DFT results

Task: estimate the r²SCAN result for Cu2 Na2 O11 Si4 (P-1, #2).
Answer: 1D u_rms(Na) at 0 K 0.069 Å, 1D u_rms(Cu) at 0 K 0.041 Å, 1D u_rms(Si) at 0 K 0.042 Å and 1D u_rms(O) at 0 K 0.060 Å

Task: estimate the r²SCAN result for H4 Rb2 Zn1 (Pnma, #62).
Answer: 1D u_rms(Rb) at 0 K 0.056 Å, 1D u_rms(Zn) at 0 K 0.054 Å and 1D u_rms(H) at 0 K 0.166 Å

Q: What does r2SCAN+U give for Sr4MnTiO8 (Cmmm)?
A: The 1D u_rms(Sr) at 0 K is 0.038 Å, the 1D u_rms(Mn) at 0 K is 0.034 Å, the 1D u_rms(Ti) at 0 K is 0.037 Å and the 1D u_rms(O) at 0 K is 0.057 Å.

Q: What does r²SCAN give for monoclinic Pt3Si?
A: The 1D u_rms(Pt) at 0 K is 0.030 Å and the 1D u_rms(Si) at 0 K is 0.048 Å.

Q: What does r2SCAN+U give for double perovskite La2NiRuO6?
A: The 1D u_rms(La) at 0 K is 0.034 Å, the 1D u_rms(Ni) at 0 K is 0.039 Å, the 1D u_rms(Ru) at 0 K is 0.030 Å and the 1D u_rms(O) at 0 K is 0.058 Å.

Q: What does r²SCAN give for Ir1 O4 Sr1 (Pbcm, #57)?
A: The 1D u_rms(Sr) at 0 K is 0.040 Å, the 1D u_rms(Ir) at 0 K is 0.026 Å and the 1D u_rms(O) at 0 K is 0.056 Å.

Task: estimate the r²SCAN result for double perovskite Cs2NaScF6.
Answer: 1D u_rms(Cs) at 0 K 0.043 Å, 1D u_rms(Na) at 0 K 0.068 Å, 1D u_rms(Sc) at 0 K 0.044 Å and 1D u_rms(F) at 0 K 0.069 Å

Task: estimate the r2SCAN+rVV10 result for Ag1 La1 S3 Sr1 (P2_1/m, #11).
Answer: 1D u_rms(Ag) at 0 K 0.049 Å, 1D u_rms(Sr) at 0 K 0.044 Å, 1D u_rms(La) at 0 K 0.036 Å and 1D u_rms(S) at 0 K 0.053 Å

Q: What does r²SCAN give for RhAsS (Pca21)?
A: The 1D u_rms(Rh) at 0 K is 0.030 Å, the 1D u_rms(As) at 0 K is 0.034 Å and the 1D u_rms(S) at 0 K is 0.042 Å.

Task: estimate the r2SCAN+rVV10 result for Ag1 Te2 Y1 (P-42_1m, #113).
Answer: 1D u_rms(Ag) at 0 K 0.053 Å, 1D u_rms(Y) at 0 K 0.043 Å and 1D u_rms(Te) at 0 K 0.040 Å

Q: What does r²SCAN give for F6 Li2 Pd1 (P4_2/mnm, #136)?
A: The 1D u_rms(Li) at 0 K is 0.089 Å, the 1D u_rms(Pd) at 0 K is 0.034 Å and the 1D u_rms(F) at 0 K is 0.063 Å.

Task: estimate the r2SCAN+U result for Cu3 Fe4 Ho1 O12 (Im-3, #204).
Answer: 1D u_rms(Ho) at 0 K 0.038 Å, 1D u_rms(Cu) at 0 K 0.036 Å, 1D u_rms(Fe) at 0 K 0.038 Å and 1D u_rms(O) at 0 K 0.054 Å

Task: estimate the r2SCAN+U result for Fe9O10 (P-1).
Answer: 1D u_rms(Fe) at 0 K 0.042 Å and 1D u_rms(O) at 0 K 0.055 Å

Q: What does r2SCAN+U give for GdMnGe2O7 (Cmme)?
A: The 1D u_rms(Gd) at 0 K is 0.030 Å, the 1D u_rms(Mn) at 0 K is 0.040 Å, the 1D u_rms(Ge) at 0 K is 0.035 Å and the 1D u_rms(O) at 0 K is 0.054 Å.

Q: What does r²SCAN give for ordered ZnSn0.5Si0.5N2 (Pmn2_1, #31)?
A: The 1D u_rms(Zn) at 0 K is 0.040 Å, the 1D u_rms(Sn) at 0 K is 0.031 Å, the 1D u_rms(Si) at 0 K is 0.039 Å and the 1D u_rms(N) at 0 K is 0.050 Å.

Q: What does r2SCAN+rVV10 give for Ge1 K1 La1 S4 (P2_1, #4)?
A: The 1D u_rms(K) at 0 K is 0.070 Å, the 1D u_rms(La) at 0 K is 0.040 Å, the 1D u_rms(Ge) at 0 K is 0.043 Å and the 1D u_rms(S) at 0 K is 0.057 Å.